Simulation summary

crystal, system, functional, remark, result
interstitial H near the Si(001)/Si4O5N2 interface, "1.3 Å deep in the Si from interface 1, bonds to 1 Si at charge +1 vs. 1 Si at charge -1", HSE06, one site in one model; this method missed its lab check, "isotropic HFCC (29Si) of the atom with the largest spin population, charge state 0 -134.9 MHz"
SiO2 on (001) silicon (model 3), "Si dangling bond (backed by three Si, a centre of the Pb family) near the interface, z = 0.9 Å into Si, with z = 0 at interface 1", HSE06, one site in one model; this method missed its lab check, "isotropic HFCC (29Si) of the atom with the largest spin population, charge state 0 -283.9 MHz"
N vacancy in the near-interface region of a SiO2/Si3N4 heterostructure, "site in the amorphous Si3N4 film, 4.6 Å off interface 1, CN = 3 (Si)", HSE06, one site in one model; this method missed its lab check, "isotropic HFCC (29Si) of the atom with the largest spin population, charge state -2 -557.1 MHz"
O vacancy with added H near the amorphous SiO2/amorphous InGaZnO4 interface (model 2), at a depth of 5.7 Å in amorphous SiO2 from interface 1, HSE06, one site in one model; this method missed its lab check, "isotropic HFCC (29Si) of the atom with the largest spin population, charge state 0 -1162.3 MHz"